Computed values

At the hybrid DFT (HSE06) level, V_N near the SiO2/Si3N4 interface (layer: amorphous Si3N4, distance from interface 1: 4.6 Å, bonded atoms: 3 Si) (remark: one site in one model; not converged with the cell's size; this method missed its lab check) shows a (+1/0) charge transition level above the a-Si3N4 VBM of 2.86 eV, a separation between the amorphous Si3N4 conduction-band edge and the +1/0 trap level, E_C − E_t of 1.59 eV, a (+1/0) charge transition level above the a-SiO2 VBM of 5.27 eV and a separation between the amorphous SiO2 conduction-band edge and the +1/0 trap level, E_C − E_t of 2.20 eV.